DFT results

Crystal, Case, Theory, Length of its Cl-Ge bond to the surface (before the kick) [Å], Bader charge of the kicked Cl (before the kick) [e]
initially clean asymmetric-dimer Ge(100)-p(2×2) with Cl added to a coverage of 1.6 × 10¹⁴ atoms/cm², "recoil ejection of Cl from the surface, kick along the outward normal to the Cl atom, which has 1 Cl-Ge bond to the surface and is outermost, 1.28 nm² cell at 0 K", r²SCAN, 2.19, -0.54